Simulation summary

[derived from HSE06 under pressure (with r2SCAN+rVV10's cells and pressures)] monoclinic DyO3Rb3 (No. 12) (remark: 4f levels left out): magnitude of the band gap volume deformation potential (HSE06) = 1.72 eV